Simulation summary

Ti₂S₃Se, freestanding sheet, fixed Hf₂S₃Se cell by hybrid DFT (HSE06) (remark: doubtful: the cells may differ in a second way, such as a distortion that only some of them made, so their differences needn't come from the stated change) → electron affinity 5.28 eV
HfSe₂, freestanding sheet, strained +2% along both in-plane axes by hybrid DFT (HSE06) → electron affinity 4.70 eV
InCl3, sheet by PBE0@PBE → electron affinity 3.39 eV
WMoSe₄, freestanding sheet by DFT (r2SCAN) → electron affinity 3.68 eV